ordered Hf₀.₇₅Ti₀.₂₅Ir₃ [P4/mmm, No. 123], neutral hafnium vacancy defect (site 1 of 2), 32-atom supercell, referenced to the pure elements by GGA-PBEsol -> E_f 6.3 eV
InGaPSb [Cm, No. 8], neutral gallium vacancy defect (next to 3 P and 1 Sb), 36-atom supercell, referenced to the pure elements by r²SCAN -> E_f 3.3 eV
YHf₂Zr₃N₆ [P1̄, No. 2], neutral zirconium on the hafnium site, 36-atom supercell, referenced to the pure elements by r2SCAN+SOC (remark: doubtful: it includes the strain energy of another functional's geometry) -> E_f -0.1 eV
Ta₄Cr₉ [R3̄m, No. 166], neutral tantalum vacancy defect (16-fold site), Cr-rich environment, 52 atoms per supercell by HSE (remark: doubtful: it includes the strain energy of another functional's geometry) -> E_f 7.8 eV
Ti2Ir6B [P4/mmm], neutral B vacancy, 36-atom cell, from the pure elements by HSE (remark: doubtful: it includes the strain energy of another functional's geometry) -> E_f -0.8 eV
InGa₆P₅As₂ [R3m, No. 160], neutral gallium vacancy defect (site 3 of 6), 42-atom supercell, referenced to the pure elements by DFT-LDA (remark: doubtful: it includes the strain energy of another functional's geometry) -> E_f 2.1 eV
La₅Ru₂Sn [Fmmm, No. 69], neutral oxygen interstitial, 32-atom supercell, referenced to the pure elements by SevenNet-l3i5 (machine-learned potential) -> E_f -5.0 eV
FeMn₂S₄ [Cm, No. 8], neutral sulfur vacancy defect (site 3 of 3), 28-atom supercell, referenced to the pure elements by GGA-PBEsol -> E_f 2.7 eV
YSc₃In₂N₆ [P3̄m1, No. 164], neutral hydrogen interstitial, 36-atom supercell, referenced to the pure elements by PET-OMat-S (machine-learned potential) -> E_f 1.0 eV
Ba₂S [P4/nmm, No. 129], neutral barium vacancy defect (5-fold site), S-rich environment, 24 atoms per supercell by DFT-LDA (remark: doubtful: it includes the strain energy of another functional's geometry) -> E_f 0.3 eV
Ti5Te [Cmmm], neutral Ti vacancy (site 3 of 3), 36-atom cell, Ti-rich by r2SCAN+rVV10 -> E_f 2.0 eV
Ba2Mg3AlGe4 [P-4m2], neutral Ba interstitial, 30-atom cell, from the pure elements by MACE-MPA-0 (machine-learned potential) -> E_f 3.1 eV
TaPtS₂Se₂ [P3m1, No. 156], neutral tantalum vacancy defect, 24-atom supercell, referenced to the pure elements by rVV10 -> E_f 2.8 eV
Ge₂Si₃C₂ [Cm, No. 8], neutral carbon on the germanium site (site 1 of 4), 42-atom supercell, referenced to the pure elements by r²SCAN -> E_f -1.4 eV
CoPd₇ [Fm3̄m, No. 225], neutral hydrogen interstitial, Pd-rich environment, 32 atoms per supercell by BEEF-vdW (remark: doubtful: it includes the strain energy of another functional's geometry) -> E_f 0.3 eV
V₃Pd₅ [Cmmm, No. 65], neutral vanadium vacancy defect (next to 8 Pd and 4 V), V-rich environment, 32 atoms per supercell by MACE-MPA-0 (machine-learned potential) -> E_f 1.6 eV
La₂O [P4/mmm, No. 123], neutral hydrogen interstitial, La-rich environment, 24 atoms per supercell by MACE-MPA-0 (machine-learned potential) -> E_f -0.7 eV
Ta₂NbV₂N₅ [P3m1, No. 156], neutral vanadium on the tantalum site (site 1 of 2), 40-atom supercell, referenced to the pure elements by GGA-PBEsol -> E_f 0.0 eV
Pd₅CuSn₂ [Pbam, No. 55], neutral tin on the palladium site (site 2 of 3), 32-atom supercell, referenced to the pure elements by GGA-PBEsol -> E_f 1.3 eV
Ru₄IrNiAl₆ [P4mm, No. 99], neutral ruthenium vacancy defect (site 4 of 4), 48-atom supercell, referenced to the pure elements by r²SCAN -> E_f 1.5 eV
Sc₇NiI₁₂ [R3̄, No. 148], neutral iodine vacancy defect (site 1 of 2), 40-atom supercell, referenced to the pure elements by HSE (remark: doubtful: it includes the strain energy of another functional's geometry) -> E_f 3.3 eV
V₆WO₁₂ [R3̄, No. 148], neutral oxygen self-interstitial, 38-atom supercell, referenced to the pure elements by r2SCAN+D3(BJ)-ATM -> E_f -2.5 eV
Fe4CoGe2 [R-3m], neutral Ge vacancy, 28-atom cell, from the pure elements by r2SCAN+rVV10 (remark: doubtful: it includes the strain energy of another functional's geometry) -> E_f 1.9 eV
TiPt₄S₁₀ [P3̄m1, No. 164], neutral platinum vacancy defect (site 1 of 2), 45-atom supercell, referenced to the pure elements by rVV10 -> E_f 4.3 eV